Simulation summary

amorphous InGaZnO4 generated with a cooling rate of 3 K/ps, O atom (neighbours Ga at 1.90 Å (which has 4 O), Zn at 1.99 Å (4 O), Zn at 2.19 Å (5 O), In at 2.25 Å (6 O)), defect-free, quenched sample 2, 1 eV broadening, energy scale calibrated to ZnO's measured peak; r2SCAN with a full core hole (remark: not checked against measurements; a learned potential made the glass); O K-edge σ_abs at peak 1 of 2: 1.07 Mb; absolute height of the 2nd of 2 peaks in the oxygen K-edge absorption spectrum: 1.07 Mb